Simulation summary

At the DFT (LDA) level, HfO2 in the polar orthorhombic Pca2_1 structure with Al replacing 6.25% and Si replacing 3.12% of the cations, charge-balanced by vacancies on 1.56% of the O sites (stress-free, one quasi-random Hf29Al2SiO63 cell, uniform polarization reversal with oxygen crossing the cation planes, through Pbcm) (remark: the same calculation in r2SCAN+rVV10 missed its lab check; real films switch at far lower fields) shows an intrinsic coercive field from the maximum slope of the switching path, forward of 22.5 MV/cm and an intrinsic Ec from the steepest slope of the path (backward) of 16.0 MV/cm.

At the ωB97M-V//ωB97X-D3(BJ) level, the gas-phase fragmentation of MnOF⁺ to O⁺ and neutral MnF (remark: not checked against measurements; unsure, as CCSD(T) disagrees; spin-contaminated) shows a fragmentation energy at 0 K of 7.43 eV.

At the DFT (r2SCAN) level, an O atom (bonded to 2 Ga and 1 Zn; 2.75 Å from the defect) at an O vacancy holding one H (charge -1; as H on metal; the missing O was bonded to 1 In, 1 Ga and 2 Zn; nearest metals Ga at 1.5 Å, Zn at 1.9 Å, Zn at 2.6 Å, In at 2.7 Å and Ga at 3.6 Å) in amorphous InGaZnO_x (In/Ga/Zn molar ratio 1/3/2) (remark: such values missed their lab check; a learned potential made the glass; it may ionize in a larger cell; metals trap two of the electrons, and in HSE06 such forms are almost never as stable as charge +1; the sign means little, as η is near 1) shows an oxygen-17 quadrupolar coupling C_Q of 4.38 MHz and an electric field gradient asymmetry parameter of 0.96.

At the DFT (PBEsol) level, a 5-atom Au cluster on Ru(0001) (lowest form found, unreacted with the surface) (remark: the same calculation in r2SCAN+rVV10 missed its lab check; a larger cell may hold a lower, longer shape) shows a cluster binding energy per atom vs. separated adatoms on the surface (positive = bound) of 0.17 eV, a detachment energy of one atom to an isolated adatom of 0.33 eV, an E/atom above the bulk metal of -0.12 eV, a binding energy per atom relative to free atoms (positive = bound) of 3.85 eV and an energy cost of dividing into two surface-bound clusters with 3 and 2 atoms of 0.37 eV.